Computed values

Crystal, System, Functional, Remark, Result
the reaction MoI* + H* → Mo* + HI* on Mo(321), -, harmonic transition-state theory on RPBE//rev-vdW-DF2, "no saddle, and the path may rise further", "log10 of the forward rate constant in s⁻¹ (200 °C, per site at unit coverages) -13.9; log10 of the forward rate constant in s⁻¹ (300 °C, per site at unit coverages) -9.0; log10 of the forward rate constant in s⁻¹ (400 °C, per site at unit coverages) -5.6"
decomposition of adsorbed CCHCHC to adsorbed CHCHC and adsorbed atomic carbon on the Ru(101̄1) surface, -, harmonic transition-state theory on r2SCAN+rVV10//rev-vdW-DF2, the same calculation in rev-vdW-DF2 missed its lab check on barriers, "log10 of the forward rate constant in s⁻¹ (200 °C) -1.9; log10 of the forward rate constant in s⁻¹ (300 °C) 0.8; log10 of the forward rate constant in s⁻¹ (400 °C) 2.6; log10 of the backward rate constant in s⁻¹ (300 °C, per site at unit coverages) -3.1"
Me-amd* + HCOOH* → HMe-amd* + HCOO* on the Ir(111) surface, "HMe-amd: N,N'-dimethylacetamidine, Me-amd: N,N'-dimethylacetamidinate", harmonic transition-state theory on rev-vdW-DF2, this method missed its lab check on barriers, "log10 of the forward rate constant in s⁻¹ (200 °C, per site at unit coverages) 8.5; log10 of the forward rate constant in s⁻¹ (300 °C, per site at unit coverages) 9.1; log10 of the forward rate constant in s⁻¹ (400 °C, per site at unit coverages) 9.5; log10 of the backward rate constant in s⁻¹ (300 °C, per site at unit coverages) 7.6"
dissociation of adsorbed CF₃C(O)₂CC(CF₃)O into adsorbed CF₃C(O)CC(CF₃)O and O on Rh(211), -, harmonic transition-state theory on r2SCAN+rVV10//rev-vdW-DF2, the same calculation in rev-vdW-DF2 missed its lab check on barriers; the slab's lower magnetic state isn't used, "log10 of the forward rate constant in s⁻¹ (200 °C) 8.3; log10 of the forward rate constant in s⁻¹ (300 °C) 9.2; log10 of the forward rate constant in s⁻¹ (400 °C) 9.8; log10 of the backward rate constant in s⁻¹ (300 °C, per site at unit coverages) 2.7"
surface reaction SiHI₂(ads) → SiI₂(ads) + H(ads) on C49-TiSi₂(021) with Si termination (lattice parameters a < c < b), -, harmonic transition-state theory on rev-vdW-DF2, "this method missed its lab check on barriers; the surface itself rearranges; a lower path, on which other bonds change too, may exist", log10 of the forward rate constant in s⁻¹ (200 °C) 7.6; log10 of the forward rate constant in s⁻¹ (300 °C) 8.5; log10 of the forward rate constant in s⁻¹ (400 °C) 9.2